Simulation summary

- GaIn2Sb3 [Imm2], (010) facet, d_slab = 6.8 Å: PET-OMat-S (machine-learned potential) surface energy 0.38 J/m2